Calculated properties

Compound & Symmetry & Case & Theory & Result \\
\hline
O6 Pb2 Sn1 Zr1 & P4/mmm, tetragonal & in the Pb₂SnTiO₆ lattice & DFT (r2SCAN) & ⟨d_NN⟩ 2.159 angstrom; ⟨d⟩ from the Zr site to its 6 NNs 2.016 angstrom \\
H1 Ni1 S2 & Pmn2₁, orthorhombic & in the HRhS₂ lattice & r2SCAN+D3(BJ) & ⟨d_NN⟩ 1.824 angstrom; ⟨d⟩ from the Ni site to its 6 NNs 2.319 angstrom \\
As1 Ga1 In5 Sb5 & P3m1, trigonal & (0001) plane strained biaxially by +1.5%, remaining dimensions unchanged & DFT (r2SCAN) & ⟨d_NN⟩ 2.769 angstrom; minimum distance from As to its nearest neighbors 2.661 angstrom; longest As–neighbour distance in the first coordination sphere 2.768 angstrom \\
W4Mo3 & R-3m & +2.4% biaxial strain in the (0001) plane, other dimensions held & DFT (r2SCAN) & ⟨d_NN⟩ 2.735 angstrom; minimum distance from Mo to its nearest neighbors 2.737 angstrom; longest Mo–neighbour distance in the first coordination sphere 2.797 angstrom \\
Cu1 Ru2 Ti3 & P-3m1, trigonal & in the Ti₃Co₂Cu lattice & DFT (r2SCAN) & ⟨d_NN⟩ 2.606 angstrom; ⟨d⟩ from the Ru site to its 14 NNs 2.790 angstrom \\
Co1 Ge1 Mn1 & P6₃/mmc, hexagonal & -2.25% uniaxial deformation along [11-20], cell otherwise fixed & DFT (PBEsol) & ⟨d_NN⟩ 2.363 angstrom; minimum distance from Co to its nearest neighbors 2.289 angstrom; longest Co–neighbour distance in the first coordination sphere 2.640 angstrom \\
Al6 Ca1 Eu2 Ge6 & P-31m, trigonal & (0001) plane strained biaxially by -4.5%, remaining dimensions unchanged & DFT (PBEsol) & ⟨d_NN⟩ 2.547 angstrom; minimum distance from Al to its nearest neighbors 2.453 angstrom; longest Al–neighbour distance in the first coordination sphere 2.589 angstrom \\
ZnN2 & C2/m & on the lattice of HgN2 & DFT (r2SCAN) & ⟨d_NN⟩ 1.870 angstrom \\
La5ZnPb3 & P63/mcm & +1.6% biaxial strain in the (0001) plane, other dimensions held & DFT (r2SCAN) & ⟨d_NN⟩ 3.302 angstrom; minimum distance from Pb to its nearest neighbors 3.348 angstrom; longest Pb–neighbour distance in the first coordination sphere 3.664 angstrom \\
Cd2 Hg2 Mg1 Te5 & R3m, rhombohedral & in the MgHg₂Zn₂Te₅ lattice & DFT (r2SCAN) & ⟨d_NN⟩ 2.752 angstrom; ⟨d⟩ from the Cd site to its 4 NNs 2.764 angstrom \\
Nb5Te4 & I4/m & +3% uniaxial strain along [001], other dimensions held & DFT (r2SCAN) & ⟨d_NN⟩ 2.862 angstrom; minimum distance from Nb to its nearest neighbors 2.858 angstrom; longest Nb–neighbour distance in the first coordination sphere 3.018 angstrom \\
IrPt2PdSi4 & Pm & -2.4% uniaxial strain along [001], other dimensions held & DFT (PBEsol) & ⟨d_NN⟩ 2.398 angstrom; minimum distance from Ir to its nearest neighbors 2.384 angstrom; longest Ir–neighbour distance in the first coordination sphere 2.865 angstrom \\
Al4 Pd5 Y1 & P4/mmm, tetragonal & +1.5% uniaxial deformation along [100], cell otherwise fixed & DFT (r2SCAN) & ⟨d_NN⟩ 2.678 angstrom; minimum distance from Pd to its nearest neighbors 2.613 angstrom; longest Pd–neighbour distance in the first coordination sphere 3.155 angstrom \\
Mg1 Pt9 Zr2 & P4/mmm, tetragonal & (110) plane strained biaxially by +2%, remaining dimensions unchanged & DFT (r2SCAN) & ⟨d_NN⟩ 2.825 angstrom; minimum distance from Zr to its nearest neighbors 2.820 angstrom; longest Zr–neighbour distance in the first coordination sphere 2.916 angstrom \\
Ag2 Co1 Cu1 & P4/mmm, tetragonal & in the CoPt₂Cu lattice & DFT (r2SCAN) & ⟨d_NN⟩ 2.635 angstrom; ⟨d⟩ from the Ag site to its 12 NNs 2.669 angstrom \\
Ti8W & I4/mmm & on the lattice of V8W & DFT (PBEsol) & ⟨d_NN⟩ 2.556 angstrom; average first-shell bond length around the Ti site 2.694 angstrom \\